Calculated properties

crystal; space group; method; result
trigonal C8H5F3N2; P32, No. 145; r2SCAN+rVV10; "shear modulus 4.4 GPa; Young's modulus E 11.8 GPa; Poisson's ratio (μ) 0.33; D_calc 1.68 g/cm³; inverse volume compressibility 11.3 GPa; universal anisotropy 2.2"
trigonal TbAl2Si2; P-3m1, No. 164; r2SCAN; formation enthalpy -0.43 eV per atom
GaAl7N8; Cm; r2SCAN shifted to the HSE06 gap; "energy at which direct absorption first reaches 1 per micrometre 5.29 eV; calculated absorption onset energy minus bandgap 0.07 eV; energy at which direct absorption first reaches 10 per micrometre 6.08 eV; α at 589 nm (direct transitions only) 0.00 per μm; maximum theoretical PV efficiency for a 0.5-micrometer-thick absorber (direct absorption only) 0.0 %"
Ba3Mn2TaO9; C2/m; r2SCAN+U shifted to the HSE06 gap; "long-wavelength refractive index 2.58; electronic part of the relative permittivity (εel) 6.64; optical anisotropy Δn in the long-wavelength limit 0.537; birefringence (λ = 589 nm) 0.511; energy at which direct absorption first reaches 1 per micrometre 1.79 eV; calculated absorption onset energy minus bandgap 0.03 eV"
tetragonal CuHg2GaS4; I-4, No. 82; HSE06; "calculated minimum vertical gap between the valence and conduction bands 0.98 eV; calculated band-gap energy (incl. SOC) 0.97 eV; calculated minimum vertical band gap in the presence of SOC 0.97 eV"
tetragonal K2MgSiTe4; I-42m, No. 121; r2SCAN+rVV10 shifted to the HSE06 gap; "calculated absorption onset energy minus bandgap 0.80 eV; energy at which direct absorption first reaches 10 per micrometre 3.18 eV; α at 589 nm (direct transitions only) 0.00 per μm; maximum theoretical PV efficiency for a 0.5-micrometer-thick absorber (direct absorption only) 7.2 %"
orthorhombic In2NpCl3F3; Amm2, No. 38; r2SCAN; calculated energy band gap 0.17 eV
triclinic AgCu6VMo5O24; P1, No. 1; HSE06; magnitude of the largest Cu magnetic moment within atomic spheres 0.78 Bohr magnetons